With PBE+U, we obtain for Eu2Zn11Ga6 [R-3m, No. 166] a largest spin moment on one atom of 6.720 μB.
With r2SCAN, we obtain for RuPt [P-6m2, No. 187] (biaxial ε∥ = +3%, (11-20) plane) a density of states within about 0.2 eV of the Fermi level of 1.474 states/eV per atom, a mean Fermi velocity of 3.506 10⁵ m/s, an energy relative to the unstrained cell of 36.91 meV/atom and a mean in-plane stress, positive in tension of 13.29 GPa.
With PBEsol, we obtain for ordered Cd0.75Hg0.25S [Cm, No. 8] a mean distance from the S site to its 4 nearest neighbours of 2.528 Å.
With PBEsol, we obtain for Ge2Bi2Te5 [Cm, No. 8] (+1.5% uniaxial deformation along [100]) a volume of 31.4 Å³/atom.